DFT results

α-Ga2O3 (R-3c) with W on 1.56% of the Ga sites (6.5×10²⁰ cm⁻³), periodic array of neutral dopants, at the undoped r2SCAN lattice, no spin-orbit coupling by TASK on r²SCAN geometries (remark: not checked against measurements) => first moment of the minority-spin W d-derived conduction-band level, measured from the VBM 7.24 eV, onset of the minority-spin W d-derived conduction-band states above the VBM 7.09 eV, top of the minority-spin W d level in the conduction band above the valence band edge 7.51 eV, minority-spin W d-level occupancy in the CB 0.0 %, percentage of the minority-spin W d level in the conduction band residing on the W atom 55 %